Computed values

[HSE06 on r2SCAN geometries] InGaZnO4 in the amorphous phase, Zn atom (bonded to 5 O; 2.62 Å from the defect) at interstitial H (charge -1; as a hydroxyl; nearest metals Zn at 2.5 Å, Zn at 2.6 Å, In at 2.6 Å, In at 2.8 Å and Ga at 2.9 Å) (remark: such values missed their lab check; a learned potential made the glass; metals trap two of the electrons, and in HSE06 such forms are almost never as stable as charge +1; includes a lasting rearrangement of the glass): ⁶⁷Zn quadrupole coupling constant (C_Q) = -6.6 MHz